Computed values

HSE06@PBE gives Cs₂AgSbCl₆ double perovskite (Fm3̄m, No. 225) (+1.5% biaxial strain in the (001) plane) a calculated lowest direct band-gap energy E_dir of 3.273 eV. TPSS predicts that PbCdF₄ (P4/mmm, No. 123) has a calculated lowest direct band-gap energy E_dir of 3.780 eV. DFT (r2SCAN) gives Sn₄Se₃Te (P4mm, No. 99) (on the lattice of Pb4Se3Te) a calculated lowest direct band-gap energy E_dir of 0.354 eV. HSE06@PBE predicts that a sheet of W₂Se₃S (+1% biaxial strain in its plane) has a calculated lowest direct band-gap energy E_dir of 1.947 eV. PBE+D3 predicts that a sheet of Cd2PCl (remark: doubtful: the gap is so narrow that the bands may be crossed or inverted) has a calculated lowest direct band-gap energy E_dir of 0.144 eV. HSE06@PBE gives GeSi₁₁ (C2, No. 5) (+1.5% shear strain between [100] and [010]) a calculated lowest direct band-gap energy E_dir of 1.140 eV. hybrid DFT (HSE06) predicts that Ca₂ZrTiO₆ (Amm2, No. 38) has a calculated lowest direct band-gap energy E_dir of 4.981 eV. RPBE predicts that BaPbZr₂O₆ (P4/mmm, No. 123) (-0.8% uniaxial strain along [001]) has a calculated lowest direct band-gap energy E_dir of 3.625 eV.